Simulation summary

hydroxylated monoclinic HfO₂(001) surface (7.6 bridging OH/nm²), Cl atom (in Cl5Si2; bonded to Si, and to Hf of the surface) of the adsorbed product of the step O-H* + Si2Cl6 → O-Si(SiCl3)Cl2* + HCl (SiCl3 = trichlorosilyl), surface concentration Γ = 0.95 nm⁻² / r²SCAN on r²SCAN+rVV10 geometries (remark: the product may have lower forms) / Q_Bader of Cl (ground state): -0.73 e / final-state Bader charge of Cl, including the core-hole charge: -0.02 e / core-hole-induced increase in the adsorbate's Bader electron count (overestimates CT): 0.14
amorphous InGaZnO₄ with an amorphous SiO₂ overlayer, O atom (bonded to 1 H at 0.99 Å and 2 In at 2.08 to 2.14 Å; bonded to the added H; 1.0 Å into the amorphous InGaZnO4 from the interface) at a Ga vacancy with added 2 H (charge -1; 2.4 Å into the amorphous InGaZnO4 from the interface) in a stack / PBEsol ΔSCF on HSE06 geometries (remark: atoms' shifts narrowly missed their lab check; one small model of the interface; includes a wider rearrangement of the stack; atoms move off their sites) / core-level shift (CLS) of O 1s from its mean binding energy inside the pristine (defect-free) amorphous InGaZnO₄: 0.55 eV / O 1s initial-state shift with respect to the average binding energy in the interior of the amorphous InGaZnO₄ without the defect: -0.19 eV / O 1s final-state shift, referenced to the mean peak position in the interior of the pristine amorphous InGaZnO₄: 0.74 eV
niobium cluster (n = 5) on a bare GaAs(110) substrate, without surface reaction / rev-vdW-DF2 (remark: the same calculation in r2SCAN+rVV10 missed its lab check; an atom lies within the surface; rests on an intact structure that is metastable against reacting with the surface; the flat form isn't level) / total energy difference, heaped or upright configuration minus flat-lying configuration: -1.31 eV
4H-carborundum (P6₃mc), Mg-for-Si substitution paired with a P-for-Si substitution (Mg_Si–P_Si), 4H polytype, charge 0, spin 1/2, on the quasi-cubic site of Si and the quasi-cubic site of Si, about C1 symmetry, nucleus: P with 4 C at 1.74 to 1.84 Å, part of the defect, 3.79 Å from the atom with the most spin / hybrid DFT (HSE06) / net spin within the atom's Voronoi cell: 0.000 electrons
reaction Al(N(CH3)2)* → Al* + N(CH3)2* on Al/Rh-terminated RhAl(110) precovered with 15.8 Al per nm², A = 1.01 nm² / RPBE//rev-vdW-DF2 (remark: this method puts whole depositions too far uphill; the surface itself rearranges) / energy change of the surface reaction, each species adsorbed on its own: 0.36 eV
amorphous Ga-Zn oxide (Ga:Zn = 1:5), O atom (bonded to 4 Zn; 3.09 Å from the defect) at an O vacancy holding one H (charge +1; as H on metal; the missing O was bonded to 1 Ga and 2 Zn; nearest metals Ga at 1.8 Å, Zn at 1.9 Å, Zn at 2.4 Å, Zn at 3.3 Å and Zn at 3.6 Å) / DFT (r2SCAN) (remark: not checked against measurements; a learned potential made the glass; without the cell's charged background, about 0.2 eV higher per unit of positive charge; with the core hole its sign may differ) / initial-state chemical shift of the O 1s binding energy from its mean in the defect-free film: 0.17 eV / initial-state O 1s core-level binding energy shift relative to the same atom in the defect-free structure: 0.31 eV
orthorhombic AlCu₃ (Pmmn), suspended 0.47 nm diameter [100]-oriented nanowire, 6 atoms per axial period (Al₂Cu₄), setting with b longer than a / DFT (r2SCAN) / g(E_F), electronic density of states per atom at the Fermi level: 0.390 states/(eV atom)
amorphous In-Ga-Zn oxide (In:Ga:Zn = 2:1:3), In atom (with a share of the trapped electrons; neighbours O at 2.13, 2.29, 2.34, 2.56 and 2.57 Å; nearest metal Zn at 2.61 Å; 2.85 Å from the defect) at interstitial H (charge -1; as a hydroxyl; nearest metals Zn at 2.5 Å, Zn at 2.6 Å, Zn at 2.6 Å, Ga at 2.7 Å and In at 2.7 Å) / LAK ΔSCF on r²SCAN geometries (remark: not checked against measurements; a learned potential made the glass; it may ionize in a larger cell; metals trap two of the electrons, and in HSE06 such forms are almost never as stable as charge +1; without the cell's charged background, about 0.2 eV higher per unit of positive charge) / In 3d chemical shift in binding energy, referenced to the average of all In sites in the defect-free film: -0.54 eV
HfZrO4 (Pc), Al on Zr's site next to W on Hf's site, polar orthorhombic phase, Hf and Zr in alternate (001) planes, charge 0, spin 1/2, about C1 symmetry, nucleus: O with 1 W at 1.91 Å, 1 Hf at 2.23 Å and 1 Zr at 2.23 Å, 1.91 Å from the atom with the most spin / PBEsol on HSE06 geometries / isotropic ¹⁷O hyperfine constant A_iso: 2.11 MHz / anisotropic part b of the ¹⁷O hyperfine interaction (A∥ = a_iso + 2b): -5.34 MHz / e²qQ/h for ¹⁷O: 2.79 MHz / net spin within the atom's Voronoi cell: 0.037 electrons
substitutional Cl on the O site in amorphous In-Zn-O (In:Zn = 1:2), on a fourfold-coordinated O site with Zn (2.02, 2.04 Å) and In (2.09, 2.16 Å) neighbors in the defect-free host / HSE06 (relaxed in HSE06) (remark: a learned potential made the glass; not checked against measurements; one site in one model) / Fermi level, counted upwards from the conduction band minimum, at which the ion takes two electrons and parts into a neutral O vacancy and a distant ion (charge +1): 0.35 eV
β-Si3N4 (P63/m), C on N's site, 2c (on the threefold axis) N site, charge +1, C relaxed off the site, no free-carrier scattering, averaged over directions / r²SCAN + T-matrix and Boltzmann transport (remark: this method missed its lab check on dopants that give free carriers; the defect's scattering is probably a little low; this method makes the pure crystal's conductivity far too high; a defect's relative effect may be much too large) / threshold defect concentration (10% decrease in lattice thermal conductivity κ_lat, 300 K): 1.9e+19 per cm³ / threshold defect concentration (50% decrease in lattice thermal conductivity κ_lat, 300 K): 3.3e+20 per cm³
GaAl3P4 (P-43m), Co on Ga's site, an ordered alloy, in the growth that favours it most, with chemical potentials relative to the elements of -0.53 eV for Co and -0.54 eV for Ga / r²SCAN with HSE06 band edges (remark: not checked against measurements) / defect formation energy at the valence band maximum (q = +2): 1.80 eV / defect formation energy at the valence band maximum (q = +1): 1.69 eV / defect formation energy at the valence band maximum (q = 0): 2.07 eV / defect formation energy at the valence band maximum (q = -1): 2.74 eV / defect formation energy at the valence band maximum (q = -2): 5.21 eV / formation energy ΔE_f with the Fermi level at the center of the bandgap: 1.59 eV
GeSe₂ with an amorphous structure, reaction Ge-Se + H2O → Ge-OH + H-Se of one molecule with one Ge-Se bond, mean from a sample of 3 typical bonds / rev-vdW-DF2 on r²SCAN+rVV10 geometries (remark: the same calculation in r2SCAN+rVV10 missed its lab check on reaction energies; a learned potential made the glass) / overall reaction energy from the free gas molecule and guest-free glass to the product (negative if downhill): 0.41 eV
gas-phase ligand exchange In(CH3)3 + Si(CH3)3(N(CH3)2) → In(N(CH3)2)(CH3)2 + Si(CH3)4 / ωB97X-D3(BJ) / S(TS) − S(separated reactants) at 298 K and 1 bar on the singlet spin surface: -247.5 J/(mol K) / ZPVE term in the enthalpy barrier for the singlet channel with respect to infinitely separated reactants: 15.1 kJ/mol
RhO(acac)/Rh(100), acac: acetylacetonate / r²SCAN+rVV10//rev-vdW-DF2 (remark: the same calculation in rev-vdW-DF2 missed its lab check) / energy of formation from Rh(s), CH₄(g), H₂O(g) and H₂(g): 4.80 eV
amorphous In-Zn oxide (In:Zn = 1:5), O atom (neighbours Zn at 1.91 Å (which has 4 O), Zn at 1.93 Å (4 O), In at 2.02 Å (5 O)), defect-free, quenched sample 6, 1 eV broadening, energy scale calibrated to ZnO's measured peak / r²SCAN with a full core hole (remark: not checked against measurements; a learned potential made the glass) / peak absorption cross section at the oxygen K edge (1st peak out of 4): 0.75 Mb / absolute height of the 2nd of 4 peaks in the oxygen K-edge absorption spectrum: 0.77 Mb / photoabsorption cross-section σ at the 3rd of 4 O K-edge peaks: 0.68 Mb / oxygen K-edge X-ray absorption cross section at peak 4 of 4: 0.42 Mb